DFT results

1. VCu2RbS4 (space group Ama2): an optimally tuned hybrid (PBE-based, with a spin-orbit correction) theoretical band gap indirectness (E_dir − Eg) from the optimally tuned hybrid 0.09 eV
2. B3 BeTe: an optimally tuned hybrid (PBE-based, with a spin-orbit correction) theoretical band gap indirectness (E_dir − Eg) from the optimally tuned hybrid 1.80 eV
3. GaZnAgS3 (space group Cm): an optimally tuned hybrid (PBE-based, with a spin-orbit correction) theoretical band gap indirectness (E_dir − Eg) from the optimally tuned hybrid 0.04 eV
4. MgGeO3 ilmenite: an optimally tuned hybrid (PBE-based, with a spin-orbit correction) theoretical band gap indirectness (E_dir − Eg) from the optimally tuned hybrid 0.13 eV
5. PbGeO3 (space group R-3): an optimally tuned hybrid (PBE-based, with a spin-orbit correction) theoretical band gap indirectness (E_dir − Eg) from the optimally tuned hybrid 0.25 eV
6. calcium ferrite-type Al2CaO4: an optimally tuned hybrid (PBE-based) theoretical band gap indirectness (E_dir − Eg) from the optimally tuned hybrid 0.00 eV, tuned short-range Fock exchange fraction α 32.6 %, spread of the Wannier function used for tuning 0.97 Å²
7. HfO2 (space group P-3m1): an optimally tuned hybrid (PBE-based, with a spin-orbit correction) theoretical band gap indirectness (E_dir − Eg) from the optimally tuned hybrid 0.33 eV
8. Be2MgTe3 (space group Cc): an optimally tuned hybrid (PBE-based, with a spin-orbit correction) theoretical band gap indirectness (E_dir − Eg) from the optimally tuned hybrid 0.61 eV